Simulation summary

Within v2-sregTM, monoclinic Ti₂Te (001) (space group C2/m) (film thickness 9.4 Å) (remark: doubtful: the average over energy may be far from the value at the Fermi level itself, and can even change the other way) is found to have a DOS near EF (about ±0.2 eV) of 1.125 states/eV per atom.
tetragonal Ni₄Au₃ (space group I4/mmm) was studied in DFT (r2SCAN), where its DOS near EF (about ±0.2 eV) equals 0.782 states/eV per atom, its DOS spin polarization near EF equals -59.91 % and its largest atomic spin magnetic moment equals 0.750 μB.
The (001) surface of La2Rh2Zn (space group C2/c) (7.7 Å film) was studied in HISS, where its DOS near EF (about ±0.2 eV) equals 0.411 states/eV per atom.
Within hybrid DFT (HSE06), monoclinic ScAlGe (100) (space group C2/m) (film thickness 16.4 Å) is found to have a DOS near EF (about ±0.2 eV) of 0.378 states/eV per atom.
The (311) surface of auricupride (AuCu₃) (film thickness 5.6 Å) was studied in DFT (PBEsol) (remark: doubtful), where its DOS near EF (about ±0.2 eV) equals 0.399 states/eV per atom.
Within r2SCAN+SOC, trigonal SrAgCu₂Sb₂ (101̄0) (space group P3̄m1) (film thickness 3.8 Å) is found to have a DOS near EF (about ±0.2 eV) of 0.449 states/eV per atom.
hexagonal La₂Cu₆P₃ (101̄0) (space group P6̄2m) (film thickness 12.4 Å) was studied in BEEF-vdW (remark: doubtful), where its DOS near EF (about ±0.2 eV) equals 0.402 states/eV per atom.
Within DFT (PBEsol), a thin film exposing the (101̄0) face of Mg₃Y₃Pd₂Au (thickness ≈ 13 Å, indices referred to the ordered cell, Sc substituted for the outermost Y) is found to have a DOS near EF (about ±0.2 eV) of 0.919 states/eV per atom.
tetragonal Hf₅Ru₄Ni (101) (space group P4/mmm) (film thickness 12.5 Å) was studied in HISS (remark: doubtful: the cells may differ in a second way, such as a distortion that only some of them made, so their differences needn't come from the stated change), where its DOS near EF (about ±0.2 eV) equals 0.344 states/eV per atom.
Within DFT (r2SCAN), rhombohedral Ru₅Ni₂ (112̄0) (space group R3̄m) (film thickness 5.3 Å) is found to have a DOS near EF (about ±0.2 eV) of 1.337 states/eV per atom.
Within HSEsol, hexagonal SrPtAs (112̄0) (space group P6̄m2) (film thickness 6.4 Å) is found to have a DOS near EF (about ±0.2 eV) of 0.680 states/eV per atom.
Within r2SCAN+rVV10, the (101) surface of WNi3Zn2 (space group P4/mmm) (12.9 Å film) is found to have a DOS near EF (about ±0.2 eV) of 0.554 states/eV per atom.
trigonal Ca₃Mg₄Y₂ (112̄0) (space group P3̄m1) (film thickness 11.0 Å) was studied in MS-B86bl, where its DOS near EF (about ±0.2 eV) equals 1.132 states/eV per atom.
Within DFT (PBEsol), cubic Fe₃Ge (110) (space group Fm3̄m) (film thickness 6.0 Å) is found to have a DOS near EF (about ±0.2 eV) of 1.011 states/eV per atom, a DOS spin polarization near EF of -36.48 % and a largest atomic spin magnetic moment of 2.537 μB.
cubic AuInSb (space group F4̄3m) was studied in DFT (PBEsol), where its DOS near EF (about ±0.2 eV) equals 0.563 states/eV per atom and its average Fermi velocity equals 7.961 10⁵ m/s.
Within hybrid DFT (HSE06), tetragonal MgMn₂Rh₃ (110) (space group P4/mmm) (film thickness 8.5 Å) is found to have a DOS near EF (about ±0.2 eV) of 0.400 states/eV per atom, a DOS spin polarization near EF of 29.97 % and a largest atomic spin magnetic moment of 4.409 μB.
Within DFT (r2SCAN), the (110) surface of RuO2 (space group C2/m) (9.0 Å film) is found to have a DOS near EF (about ±0.2 eV) of 0.470 states/eV per atom.
Within r2SCAN+D3(BJ), hexagonal Nb₄AgSnC₂ (space group P6̄m2) is found to have a DOS near EF (about ±0.2 eV) of 0.525 states/eV per atom.
The (100) surface of Mg2HfGa5 (space group I4/mmm) (10.0 Å film) was studied in HISS, where its DOS near EF (about ±0.2 eV) equals 0.350 states/eV per atom.
Within DFT (r2SCAN), tetragonal Zr₄Mn (101) (space group I4/m) (film thickness 8.9 Å) is found to have a DOS near EF (about ±0.2 eV) of 1.009 states/eV per atom.
tetragonal Ti₃PdNi₂ (110) (space group P4/mmm) (film thickness 7.9 Å) was studied in rMS-RPBEl, where its DOS near EF (about ±0.2 eV) equals 1.140 states/eV per atom.
Within r2SCAN+SOC, the (110) surface of Ba2Cd (space group I4/mmm) (11.9 Å film) is found to have a DOS near EF (about ±0.2 eV) of 1.033 states/eV per atom.
A 2D sheet of monoclinic WMo₃ReS₁₀ (space group Cm) (number of layers: 1) was studied in HSE06+D3(BJ), where its DOS near EF (about ±0.2 eV) equals 0.079 states/eV per atom.
Within r2SCAN+D3(BJ), orthorhombic IrGa₂O₆ (100) (space group Pnnm) (film thickness 9.0 Å) is found to have a DOS near EF (about ±0.2 eV) of 0.522 states/eV per atom.